the In2CoSc3(110) surface [P4/mmm] (slab thickness = 4.5 Å) was studied in r²SCAN, where its N(E) within ~0.2 eV of EF equals 0.658 states/eV per atom, its DOS spin polarization near EF equals -19.39 % and its highest spin moment of any atom equals 1.431 μB.
Rh_{Cu}[0] (site 4 of 4) in Cu8Pt2Rh [C2/m] (supercell of 33 atoms) was studied in r²SCAN, where its mean radial shift ⟨Δr⟩ of the defect's first neighbours (negative if inward) equals 0.021 Å and its max. displacement of host atoms equals 0.051 Å.
Al6Fe5 [Immm] was studied in MEAM (force field), where its K0 equals 105 GPa.
Within MACE-MPA-0 (machine-learned potential), the (100) surface of Ba2Bi2S5 [C2/m] (11.8 Å film) is found to have a surface energy per unit area of 0.22 J/m^2.
Within HSE, S_{Hg}[0] (site 2 of 2) in Zn3HgS4 [Pm] (supercell of 32 atoms) is found to have a calculated largest eigenvalue gap in the neighborhood of the Fermi level of 1.316 eV and a calculated occupied-unoccupied gap of 1.316 eV.
Within r²SCAN, LaSiO3F [P-62m] is found to have an electron band mass of 0.53 mₑ.
Within DFT-LDA, PbSn3Li2Cl10 [P1] (remark: doubtful: it includes the strain energy of another functional's geometry) is found to have a formation energy per atom of -1.42 eV atom⁻¹.
Within r²SCAN, the α-VSr2O4(100) surface (slab thickness = 3.8 Å) is found to have a surface energy per unit area of 1.01 J/m^2.
Within HSE12, the CrLiGe2O6(010) surface [C2/c] (slab thickness = 8.5 Å) is found to have a calculated bandgap energy of 4.15 eV.
As_{Sb}[0] (site 1 of 3) in AlIn3AsSb3 [P3m1] (supercell of 32 atoms) was studied in r2SCAN+SOC, where its N(E) within ~0.4 eV of EF equals 0.041 states/eV per atom.
Within Hartree-Fock, Ge substituting for As (site 4 of 7) in In6Al2As7Sb [P3m1] (14.3% Ge) is found to have a calculated occupied-unoccupied gap of 0.000 eV.
Within HSE06+D3(BJ), Be_{Te} in InSiTe3 [P-31m] (substituted fraction x = 1/18) is found to have a calculated largest eigenvalue gap in the neighborhood of the Fermi level of 0.494 eV and a calculated occupied-unoccupied gap of 0.494 eV.